Simulation summary

According to RPBE on rescaled r2SCAN geometries, a single O atom inserted into amorphous TaC (mean over cells, without zero-point energy) (remark: not checked against measurements; the glass itself settled at a site, which makes this unsure; a most stable site has a host atom moved to another place, and a lower one may have been missed; for H in metallic glasses such barriers are mostly above the measured ones; a learned potential made the glass) has a diffusion barrier of 3.16 eV. At the RPBE on rescaled r2SCAN geometries level, a single O atom inserted into amorphous Ti35Si22N43 (in one cell, at the highest saddle of the easiest endless path, with nearby atoms Si 1.70, Ti 1.98, Ti 2.09 Å away, without zero-point energy) (remark: not checked against measurements; a site's energy may be too low, if the glass itself settled; a most stable site has a host atom moved to another place, and a lower one may have been missed; for H in metallic glasses such barriers are mostly above the measured ones; a learned potential made the glass) shows a diffusion barrier of 1.88 eV.